{"compound": "bare β-Ga2O3(010)", "system": "ordered monolayer of the carboxylic acid C19H38O2 (R-COOH → RCOO* + H*, R = octadecyl, H* on a surface anion), 4.37 molecules per nm², 3 per cell", "method": "rev-vdW-DF2", "remark": "this kind of calculation missed its lab check", "coating thickness t (highest atom of the surface before coating to highest atom of the monolayer, H ignored) [Å]": 20.3}
{"compound": "bare TiN(100)", "system": "ordered monolayer of the thiol C6HF5S (R-SH → RS* + ½ H2, R = pentafluorophenyl), 2.8 molecules per nm², 1 per cell", "method": "rev-vdW-DF2", "remark": "this kind of calculation missed its lab check", "coating thickness t (highest atom of the surface before coating to highest atom of the monolayer, H ignored) [Å]": 5.9}